Calculated properties

formula & space group & case & method & remark & result \\
\hline
MgTiTeO$_6$ & P312 & - & PBEsol+DMFT & - & largest lasting moment of a d shell in the paramagnet 0.045 μB; largest instantaneous moment of a d shell 1.143 μB \\
Mn$_6$GaSn$_2$Si$_3$ & Cmmm & at 8 GPa & PBEsol+DMFT & - & largest lasting moment of a d shell in the paramagnet 1.031 μB; largest instantaneous moment of a d shell 2.145 μB; mass enhancement of the quasiparticles 1.968 \\
LaRh$_2$B$_2$N & I4/mmm & - & PBEsol+DMFT & - & largest lasting moment of a d shell in the paramagnet 0.000 μB; largest instantaneous moment of a d shell 1.226 μB; mass enhancement of the quasiparticles 1.030 \\
ZrTiSi2 & Pmc21 & - & PBEsol+DMFT & - & largest lasting moment of a d shell in the paramagnet 0.040 μB; largest instantaneous moment of a d shell 1.623 μB; mass enhancement of the quasiparticles 1.093 \\
TiTaAlC & P-6m2 & - & PBEsol+DMFT & - & largest lasting moment of a d shell in the paramagnet 0.053 μB; largest instantaneous moment of a d shell 1.550 μB; mass enhancement of the quasiparticles 1.069 \\
TiC & I4/mmm & - & PBEsol+DMFT & - & largest lasting moment of a d shell in the paramagnet 0.032 μB; largest instantaneous moment of a d shell 1.484 μB; mass enhancement of the quasiparticles 1.038 \\
CrFeCoSn & F-43m & - & PBEsol+DMFT & - & largest lasting moment of a d shell in the paramagnet 2.861 μB; largest instantaneous moment of a d shell 3.332 μB \\
MoTe$_2$ & P-6m2 & - & PBEsol+DMFT & - & largest lasting moment of a d shell in the paramagnet 0.054 μB; largest instantaneous moment of a d shell 1.784 μB \\
Zr3Ti3AgIn & R3 & - & PBEsol+DMFT & - & largest lasting moment of a d shell in the paramagnet 0.224 μB; largest instantaneous moment of a d shell 1.670 μB; mass enhancement of the quasiparticles 1.156 \\
Ca$_2$NiIn & P4/mmm & - & PBEsol+DMFT & - & largest lasting moment of a d shell in the paramagnet 0.151 μB; largest instantaneous moment of a d shell 0.908 μB; mass enhancement of the quasiparticles 1.210 \\
HfFeGa$_5$ & P4/mmm & -1.2% uniaxial strain along [100] & PBEsol+DMFT & - & largest lasting moment of a d shell in the paramagnet 0.228 μB; largest instantaneous moment of a d shell 1.693 μB; mass enhancement of the quasiparticles 1.211 \\
Ta$_2$NbAl$_9$ & Fmmm & - & PBEsol+DMFT & - & largest lasting moment of a d shell in the paramagnet 0.053 μB; largest instantaneous moment of a d shell 1.696 μB; mass enhancement of the quasiparticles 1.026 \\
hexagonal MoP & - & +3% biaxial strain in the (11-20) plane & PBEsol+DMFT & - & largest lasting moment of a d shell in the paramagnet 0.100 μB; largest instantaneous moment of a d shell 1.729 μB; mass enhancement of the quasiparticles 1.099 \\
NiAs-type TiAs & P6$_3$/mmc & +4.5% shear strain between [11-20] and [1-100] & PBEsol+DMFT & - & largest lasting moment of a d shell in the paramagnet 0.194 μB; largest instantaneous moment of a d shell 1.607 μB; mass enhancement of the quasiparticles 1.234 \\
Mo3Co & Pm-3n & - & PBEsol+DMFT & - & largest lasting moment of a d shell in the paramagnet 0.532 μB; largest instantaneous moment of a d shell 1.759 μB; mass enhancement of the quasiparticles 1.435 \\
Nb$_4$CN$_3$ & P2/m & - & PBEsol+DMFT & - & largest lasting moment of a d shell in the paramagnet 0.058 μB; largest instantaneous moment of a d shell 1.607 μB; mass enhancement of the quasiparticles 1.075 \\
NbAsS & Immm & -1.5% uniaxial strain along [001] & PBEsol+DMFT & - & largest lasting moment of a d shell in the paramagnet 0.201 μB; largest instantaneous moment of a d shell 1.685 μB; mass enhancement of the quasiparticles 1.131 \\
NiY$_2$SiO$_6$ & R-3 & - & PBEsol+DMFT & - & largest lasting moment of a d shell in the paramagnet 1.858 μB; largest instantaneous moment of a d shell 1.901 μB \\
MnFe$_2$Ni$_3$ & P2/m & - & PBEsol+DMFT & - & largest lasting moment of a d shell in the paramagnet 2.874 μB; largest instantaneous moment of a d shell 3.213 μB \\
NbZn$_2$Ga & P4/mmm & -2.25% uniaxial strain along [100] & PBEsol+DMFT & - & largest lasting moment of a d shell in the paramagnet 0.022 μB; largest instantaneous moment of a d shell 1.722 μB; mass enhancement of the quasiparticles 1.081 \\
Ca2NiAuIn4 & Amm2 & - & PBEsol+DMFT & - & largest lasting moment of a d shell in the paramagnet 0.048 μB; largest instantaneous moment of a d shell 0.946 μB; mass enhancement of the quasiparticles 1.067 \\
La$_2$Mn$_2$O$_3$S$_2$ & I4/mmm & - & PBEsol+DMFT & not the ground state & largest lasting moment of a d shell in the paramagnet 4.776 μB; largest instantaneous moment of a d shell 4.800 μB \\
TaNi$_2$Si$_2$ & Fmmm & - & PBEsol+DMFT & - & largest lasting moment of a d shell in the paramagnet 0.025 μB; largest instantaneous moment of a d shell 0.944 μB; mass enhancement of the quasiparticles 1.105 \\
Mn$_3$Sn$_2$Al & Cmmm & - & PBEsol+DMFT & not the ground state & largest lasting moment of a d shell in the paramagnet 3.315 μB; largest instantaneous moment of a d shell 3.499 μB \\